Computed values

[harmonic transition-state theory on r2SCAN+rVV10//rev-vdW-DF2] (CH3)3CNH2* → (CH3)3CNH* + H* on Mo(110) already carrying 1.8 × 10¹⁴ CH2CHCHCH2/cm², slab cell with a surface area of 1.12 nm² (remark: the same calculation in rev-vdW-DF2 missed its lab check on clean surfaces' barriers; the layer has a lower arrangement that the search missed; may be too fast, as any rise to the separated fragments isn't counted): log10 of the forward rate constant in s⁻¹ at 200 °C = 7.5, log10 of the forward rate constant in s⁻¹ at 300 °C = 8.4, log10 of the forward rate constant in s⁻¹ at 400 °C = 9.1
[harmonic transition-state theory on r2SCAN+rVV10//rev-vdW-DF2] HCOOH* → CHOH* + O* on Ir(211) already carrying 9.1 × 10¹⁴ CO/cm², slab cell with a surface area of 1.09 nm² (remark: the same calculation in rev-vdW-DF2 missed its lab check on clean surfaces' barriers; the barrier may be too high, as the path starts above the reactants' lowest state): log10 of the forward rate constant in s⁻¹ at 200 °C = -2.6, log10 of the forward rate constant in s⁻¹ at 300 °C = 0.0, log10 of the forward rate constant in s⁻¹ at 400 °C = 1.9, log10 of the backward rate constant in site⁻¹ s⁻¹ at 300 °C and unit coverages = 8.6, base-10 logarithm of the reaction probability per incident gas molecule at 300 °C, if not blocked by the layer = -10.2
[harmonic transition-state theory on optB88-vdW//rev-vdW-DF2] conversion of adsorbed Rh(CH2CHCH2)3 and adsorbed hydrogen into adsorbed Rh(CH2CHCH2)2 and adsorbed CH3CHCH2 on Rh(111) (remark: the same calculation in rev-vdW-DF2 missed its lab check on barriers; the barrier may be far too high, as the path may not begin at the reactant's lowest pose; only an estimate, as no saddle converged): log10 of the forward rate coefficient in s⁻¹ per surface site at 200 °C, for unit coverages of the reactants = 5.0, log10 of the forward rate coefficient in s⁻¹ per surface site at 300 °C, for unit coverages of the reactants = 6.5, log10 of the forward rate coefficient in s⁻¹ per surface site at 400 °C, for unit coverages of the reactants = 7.5, log10 of the backward rate constant in site⁻¹ s⁻¹ at 300 °C and unit coverages = -8.0
[harmonic transition-state theory on rev-vdW-DF2] the reaction AlH(CH3)Cl* → AlHCl* + CH3* on Al-terminated NiAl(100) (remark: this method missed its lab check on barriers): log10 of the forward rate constant in s⁻¹ at 200 °C = 7.6, log10 of the forward rate constant in s⁻¹ at 300 °C = 8.4, log10 of the forward rate constant in s⁻¹ at 400 °C = 9.0, log10 of the backward rate constant in site⁻¹ s⁻¹ at 300 °C and unit coverages = 6.3, log10 of the reaction probability per gas-surface collision at 300 °C = 0.0